| crystal | symmetry | functional | lowest optical phonon at Γ (negative if imaginary) by a learned potential [cm⁻¹] | highest phonon at Γ without the LO shift by a learned potential [cm⁻¹] | lowest phonon among the waves that double the cell (negative if imaginary) by a learned potential [cm⁻¹] | most imaginary phonon (negative, or 0 if there is none) by a learned potential [cm⁻¹] | top of the phonon spectrum by a learned potential [cm⁻¹] | mean phonon frequency by a learned potential [cm⁻¹] |
|---|---|---|---|---|---|---|---|---|
| triclinic Ga2PtSiS6 | P-1 | PET-MAD, harmonic, on a structure that the potential relaxed and DFT didn't | 17 | 606 | 7 | 0 | 606 | 248 |
| trigonal Ni2CoTiSb4 | P-3m1 | PET-OMat, harmonic, on a structure that the potential relaxed and DFT didn't | 81 | 254 | 45 | 0 | 256 | 155 |
| monoclinic ZrGaAuO4 | C2/c | PET-MAD, harmonic, on a structure that the potential relaxed and DFT didn't | 55 | 761 | 31 | 0 | 770 | 333 |
| hexagonal AlNbZr | P63/mmc | PET-MAD, harmonic, on a structure that the potential relaxed and DFT didn't | 88 | 357 | 73 | 0 | 357 | 202 |